First-principles data

| Crystal | Case | Method | Shortest H_ads–Co_surf bond distance [Å] |
|---|---|---|---|
| adsorbed H atom on the bare (0001) surface of cobalt | coverage 1.19 per nm² | rev-vdW-DF2 | 1.75 |